Computed values

| Compound | System | Functional | Remark | Passivation ΔE referenced to molecular N2 and O2, midgap Fermi level of Al0.25Ga0.75N, negative if exothermic [eV] |
|---|---|---|---|---|
| an O vacancy with 2 N in place of 2 O beside it near the interface of Al2O3 on Al0.25Ga0.75N(0001) | 0.8 Å into the amorphous Al2O3 from interface 1, the Ga face, (0001), of Al0.25Ga0.75N against Al2O3 | HISS | one site in one model; a nearby site is lower; a lower state of another sort isn't counted; a lower structure may be missing; not checked against measurements | 7.87 |